trigonal K$_{2}$AgCoH$_{6}$ (space group P$\bar{3}$m1, #164), (11$\bar{2}$0)-oriented surface, 11.2 Å thick
functional: HISS
calculated smallest valence-to-conduction band gap at the same k-point: 3.660 eV

monoclinic Cu$_{2}$ZrS$_{3}$ (space group C2/m, #12), (110)-oriented surface, 10.9 Å thick
functional: HSE06
calculated smallest valence-to-conduction band gap at the same k-point: 1.768 eV